DFT results

## C5H7CdCl2N3O3 in P-1
r²SCAN+rVV10 results
energy offset between the first and second valence bands: 0.32 eV

## La6S5Sn in C2/m
r²SCAN+rVV10 results
heat of formation: -2.18 eV atom⁻¹

## Rb4MgCd3Cl12 in Im-3m
r²SCAN+rVV10 results
electron effective mass m*: 0.32 mₑ

## K2NiTe2 in Immm
HSE06 results
calculated energy band gap: 1.28 eV

## Na3PdRh3S8 in R-3m
r2SCAN results
Vzz(Na): -0.25 ×10²¹ V/m²
EFG asymmetry parameter η at the Na site: 0.53
modulus of the sodium nuclear quadrupole coupling e²Qq/h: 0.637 MHz
highest pure quadrupole resonance frequency of sodium: 0.333 MHz
Vzz(Rh): 3.15 ×10²¹ V/m²
EFG asymmetry parameter η at the Rh site: 0.17

## Pd6Sc5Y in Cmmm
r2SCAN results
elastic stiffness constant C44: 31.0 GPa
elastic stiffness constant C55: 39.8 GPa
elastic stiffness constant C66: 35.4 GPa

## AcAl3CaO7 in Cmm2
r2SCAN results
heat of formation: -3.44 eV atom⁻¹

## BaIn4Ga3 in P4/mmm
r2SCAN results
Ba 5p orbital occupancy per atom: 5.9
occupied Ba 5p band center relative to the Fermi level: -14.32 eV
In 5s orbital occupancy per atom: 1.1
occupied In 5s band center relative to the Fermi level: -5.53 eV
In 5p orbital occupancy per atom: 1.9
occupied In 5p band center relative to the Fermi level: -3.68 eV